Simulation summary

crystal; space group; case; functional; remark; ZFS parameter D (spin-spin only) [MHz]; absolute value of the rhombic ZFS parameter E (spin-spin part) [MHz]
4H-SiC; -; Mg substituting for Si paired with B substituting for Si, 4H host, +1 charge state, spin-1 center on two quasi-cubic Si sites, symmetry close to C1; PBEsol on HSE06 geometries; "such values missed their lab check; not corrected for spin contamination; values under 150 MHz may be the supercell's"; 1152; 109
alpha-Al2O3; R-3c; N on O's site next to Zn on Al's site, charge 0, spin 1, about C1 symmetry; hybrid DFT (HSE06); "such values missed their lab check; not corrected for spin contamination"; 40541; 549
zinc-blende GaP; F-43m; N on P's site next to a vacancy of Ga, charge -1, spin 1, about C3v symmetry; DD-PBE0 on HSE06 geometries; "such values missed their lab check; not corrected for spin contamination"; 771; 0.00